formula & symmetry & theory & calculated smallest direct gap [eV] \\
\hline
KAsTe$_2$ & R3m, No. 160 & HSE06 & 1.690 \\